Calculated properties

| Formula | Symmetry | Case | Functional | Remark | Result | experimental value |
|---|---|---|---|---|---|---|
| copper magnesium manganese oxide CuMgMn4O8 | P1 | - | r²SCAN+U shifted to the HSE06 gap | - | long-wavelength refractive index 2.25; electronic contribution to the dielectric constant 5.08; refractive index at a wavelength of 589 nm 2.52; optical birefringence (λ → ∞) 0.139; double refraction for 589 nm light 0.131; photon energy at which the direct absorption coefficient reaches 1 μm⁻¹ 2.12 eV | - |
| strontium palladium gallium germanide Sr2Pd6GaGe | C2/m | - | r2SCAN | - | plasma energy ħω_p 3.40 eV; Fermi velocity v_F (rms) 5.44 ×10⁵ m/s; ρ·λ 24.9 ×10⁻¹⁶ Ω m²; smallest principal plasma frequency 3.02 eV; plasma frequency along the direction where it is highest 3.83 eV; best-axis ρλ 20.2 ×10⁻¹⁶ Ω m² | - |
| Mg8ZnAl2 intermetallic | Immm | - | r2SCAN | - | reflectivity for light of wavelength 450 nm 84 %; reflectivity for light of wavelength 550 nm 83 %; reflectivity for light of wavelength 633 nm 81 %; reflectivity for light of wavelength 650 nm 81 % | - |
| TaMnFeGa intermetallic | F-43m | - | r2SCAN | - | shortest Mn–Ga distance 2.64 Å; shortest Ta–Fe distance 2.64 Å; shortest Ta–Mn distance 2.64 Å | - |
| C10H8O5 | P-1 | - | r²SCAN+rVV10 | - | m*_DOS (electrons) 6.1 mₑ; conduction-band effective DOS at room temperature 3.8e+20 cm^-3; energy separation between the two lowest conduction bands 0.02 eV; hole effective mass m_p* 21 mₑ; m*_DOS,h 15 mₑ; effective density of states in the valence band at room temperature 1.5e+21 cm^-3 | - |
| lanthanum ruthenium silicide LaRu3Si2 | P6/mmm | - | r2SCAN | - | unscreened Drude plasma frequency ħω_p 2.45 eV; minimum unscreened plasma energy over polarizations 1.92 eV; lowest bulk plasmon energy 15.89 eV; solar absorptance of an opaque sample 50 %; T_lum (film thickness 10 nm) 25 %; hyperbolic bandwidth 0.00 eV | - |
| MoCr2MnAl2 intermetallic | P4mm | - | r2SCAN | - | reflectivity for light of wavelength 450 nm 53 %; reflectivity for light of wavelength 550 nm 55 %; reflectivity for light of wavelength 633 nm 52 %; reflectivity for light of wavelength 650 nm 52 % | - |
| BaRhPF | P4/nmm | - | r2SCAN | - | unscreened Drude plasma frequency ħω_p 3.28 eV; minimum unscreened plasma energy over polarizations 0.10 eV; lowest bulk plasmon energy 12.50 eV; solar absorptance of an opaque sample 64 %; T_lum (film thickness 10 nm) 45 %; hyperbolic bandwidth 0.47 eV | - |
| scandium magnesium hafnium nitride ScMgHf2N | P4/mmm | - | r2SCAN | - | shortest Hf–N distance 2.22 Å; shortest Sc–N distance 2.25 Å; shortest Sc–Mg distance 3.14 Å | - |
| strontium iridium nitride Sr2IrN | I-42d | iridium-193 Mössbauer spectra | r²SCAN+rVV10 | - | Ir isomer shift δ (vs. Ir metal) 1.86 mm/s | - |
| C6H5N2O6Rb | P21/c | - | r²SCAN+rVV10 shifted to the HSE06 gap | - | long-wavelength refractive index 1.93; electronic contribution to the dielectric constant 3.72; refractive index at a wavelength of 589 nm 2.12; optical birefringence (λ → ∞) 0.762; double refraction for 589 nm light 1.113; photon energy at which the direct absorption coefficient reaches 1 μm⁻¹ 2.92 eV | - |
| beta-HfNBr | R-3m | - | r²SCAN+rVV10 | - | band gap pressure coefficient -42.2 meV/GPa; theoretical band gap volume deformation potential 1.82 eV; theoretical dE_g^dir/d ln V -0.59 eV; bulk modulus −V(∂P/∂V) 43.0 GPa | - |
| Na5CoH8 | Cmmm | - | r²SCAN shifted to the HSE06 gap | - | real part of the refractive index for E ∥ a at 589 nm 1.64; refractive index n_b at 589 nm 1.62; index of refraction along c at a wavelength of 589 nm 1.64 | - |
| C36H26S4 | P-1 | - | r²SCAN+rVV10 | - | m*_DOS (electrons) 3.0 mₑ; conduction-band effective DOS at room temperature 1.3e+20 cm^-3; energy separation between the two lowest conduction bands 0.60 eV; hole effective mass m_p* 4.0 mₑ; m*_DOS,h 4.4 mₑ; effective density of states in the valence band at room temperature 2.3e+20 cm^-3 | - |
| Nb5Ru6Ga intermetallic | C2/m | - | r2SCAN | - | real part of the dielectric function at 633 nm 11; imaginary part of the dielectric function at 633 nm 33 | - |
| YbFe4Cm3O12 | Pm | - | r²SCAN+U | - | number of 5d electrons per ytterbium atom in filled states 1.1; VBM-referenced center of mass of the occupied Yb 5d partial DOS -3.37 eV; number of 4f electrons per ytterbium atom in filled states 13.1; VBM-referenced center of mass of the occupied Yb 4f partial DOS -1.77 eV; number of 3d electrons per iron atom in filled states 5.7; VBM-referenced center of mass of the occupied Fe 3d partial DOS -5.62 eV | - |
| Y2S2BrCl | Pmm2 | - | r²SCAN+rVV10 | - | abs(C_Q) for Cl 7.15 MHz; highest Cl NQR frequency 3.93 MHz | - |
| Pd2MnIn intermetallic | Fm-3m | - | r2SCAN | - | stiffness matrix element C11 149 GPa; stiffness matrix element C12 132 GPa; stiffness matrix element C44 73.8 GPa | - |
| ReH6Cl12 | P-1 | - | HSE06 | - | largest absolute integrated magnetization in any Re atomic sphere 0.60 μB | - |
| Gd2Ni2Cu intermetallic | Immm | - | r2SCAN | - | imaginary part of the interband dielectric function at 3 eV 14; imaginary part of the interband dielectric function at 5 eV 6.0 | - |
| Ca2Ir4GaGe3 | P-4m2 | - | r2SCAN | - | abs(C_Q) for Ga 9.50 MHz; highest Ga NQR frequency 4.75 MHz | - |
| Nd3Tl | Pm-3m | - | r2SCAN | metallic, and in good metals electrons carry most of the heat | Pugh's ratio B/G 1.66; longitudinal sound velocity 2.95 km/s; speed of sound (transverse waves) 1.70 km/s; average sound velocity 1.89 km/s; T_Debye 179 K; minimum lattice thermal conductivity 0.36 W/m-K | - |
| barium copper phosphide BaCuP | P63/mmc | - | r2SCAN | - | imaginary part of the interband dielectric function at 3 eV 9.3; imaginary part of the interband dielectric function at 5 eV 6.3 | - |
| TaAsO4 | C2/m | - | r²SCAN+rVV10 shifted to the HSE06 gap | - | long-wavelength refractive index 2.03; electronic contribution to the dielectric constant 4.14; refractive index at a wavelength of 589 nm 2.08; optical birefringence (λ → ∞) 0.195; double refraction for 589 nm light 0.213; Abbe number 29 | - |
| LaZnGeO | P4/nmm | - | r2SCAN | - | reflectivity for light of wavelength 450 nm 46 %; reflectivity for light of wavelength 550 nm 31 %; reflectivity for light of wavelength 633 nm 22 %; reflectivity for light of wavelength 650 nm 20 % | - |
| thallium manganese indium sulfide TlMnIn4S8 | R3m | - | r2SCAN | - | total DOS at the Fermi energy calculated with SOC 0.17 per eV per atom | - |
| calcium manganese cobalt silicide CaMnCoSi2 | I-4m2 | - | r2SCAN | - | imaginary part of the interband dielectric function at 0.5 eV 21; imaginary part of the interband dielectric function at 0.75 eV 19; imaginary part of the interband dielectric function at 1 eV 21; imaginary part of the interband dielectric function at 1.25 eV 24; imaginary part of the interband dielectric function at 1.5 eV 20; imaginary part of the interband dielectric function at 2 eV 17 | - |
| CdCl2-type MnCl2 | - | - | GW (G₀W₀@r²SCAN) | - | theoretical direct band gap 6.13 eV; theoretical E_g^SOC 5.99 eV; quasiparticle weight at the valence band maximum 0.78; CBM quasiparticle weight Z 0.77 | - |
| Y4Pd3 intermetallic | R-3m | - | r2SCAN | - | Fermi-level density of states 0.69 per eV per atom | - |
| gallium hafnium nitride GaHf6N3 | P21/m | - | r2SCAN | - | gallium 4s density of states at the Fermi energy per eV per gallium atom 0.029; gallium 4p density of states at the Fermi energy per eV per gallium atom 0.27; hafnium 5d density of states at the Fermi energy per eV per hafnium atom 0.58; nitrogen 2p density of states at the Fermi energy per eV per nitrogen atom 0.074 | - |
| 8H-ZnS | - | - | r²SCAN shifted to the HSE06 gap | - | long-wavelength refractive index 2.28; electronic contribution to the dielectric constant 5.21; refractive index at a wavelength of 589 nm 2.37; optical birefringence (λ → ∞) 0.004; double refraction for 589 nm light 0.005; Abbe number 20 | ZnS (phase not stated): electronic permittivity = 5.1 (from n squared); ZnS (wurtzite, P63mc): size of the birefringence = 0.004 (single crystal, at 1400 nm); ZnS (zincblende, F-43m): refractive index = 2.26 (at 3000 nm) |
| Y(SeO4)F | C2/m | - | r2SCAN | - | m_h at 3° to the (001) plane normal 4.1 mₑ; hole effective mass m_h* at 3° from [100] 16 mₑ; hole effective mass along b 49 mₑ | - |